DFT results

compound & case & method & remark & result \\
\hline
InGaZnO$_{4}$ with an amorphous structure & Ga atom (bonded to 5 O; 3.55 Å from the defect) at an O vacancy holding one H (charge +1; as H on metal; the missing O was bonded to 1 In, 1 Ga and 2 Zn; nearest metals Ga at 2.0 Å, Zn at 2.2 Å, Zn at 2.4 Å, In at 3.0 Å and Ga at 3.1 Å) & DFT-r2SCAN & such values missed their lab check; a learned potential made the glass & quadrupole coupling C_Q of ⁷¹Ga -25.6 MHz; field-gradient asymmetry η 0.25 \\
amorphous multicomponent oxide with In, Ga and Zn cations in a mole ratio of 1:3:2 & Ga atom (bonded to 4 O at 1.81 to 1.87 Å) (the higher in coupling of 2 such), defect-free, melt-quenched sample 4 & DFT-r2SCAN & such values missed their lab check; a learned potential made the glass & quadrupole coupling C_Q of ⁷¹Ga 19.4 MHz; field-gradient asymmetry η 0.41 \\
Ga$_{2}$O$_{3}$ with an amorphous structure & Ga atom (bonded to 5 O at 1.87 to 2.07 Å), defect-free, melt-quenched sample 4 & r2SCAN with semicore states & such values missed their lab check; a learned potential made the glass & quadrupole coupling C_Q of ⁷¹Ga -16.6 MHz \\
amorphous multicomponent oxide with In, Ga and Zn cations in a mole ratio of 3:1:2 & Ga atom (with a share of the trapped electrons; neighbours O at 1.86, 1.88 and 1.97 Å; nearest metal In at 2.61 Å; 4.73 Å from the defect) at interstitial H (charge -1; as a hydroxyl; nearest metals In at 2.3 Å, In at 2.4 Å, In at 2.4 Å, In at 2.8 Å and In at 2.9 Å) & LAK on r2SCAN geometries & such values missed their lab check; a learned potential made the glass; it may ionize in a larger cell; metals trap two of the electrons, and in HSE06 such forms are almost never as stable as charge +1; the sign means little, as η is near 1 & quadrupole coupling C_Q of ⁷¹Ga -18.0 MHz; field-gradient asymmetry η 0.94 \\